Computed values

Q: What does GGA-PBEsol give for YSc₂B₃N₆ [C2, monoclinic]?
A: The mean distance from the B site to its 6 nearest neighbours is 2.320 Å.